First-principles data

[r2SCAN+D3(BJ)] TaPt2SSe5 (No. 8), neutral Se vacancy defect (site 1 of 5), 36-atom cell: mean radial displacement of the defect's first coordination shell (positive outward) = 0.034 angstrom, maximum change in position of a host atom = 0.823 angstrom
[GGA-PBEsol] TiNbRu2 (No. 123), (110) slab, 6.5 Å film (remark: doubtful): density of states within about 0.2 eV of the Fermi energy = 0.833 states/eV per atom
[HSE] IrBi2 (No. 12), (001) slab, 11.4 Å film: theoretical band gap = 0.00 eV [observed: bulk IrBi2 (monoclinic, P21/c): band gap = 0 eV (a metal, no gap)]
[HSE12s] Ag2GeSTe2 (No. 36), (010) slab, 10.9 Å film: ionisation energy = 5.63 eV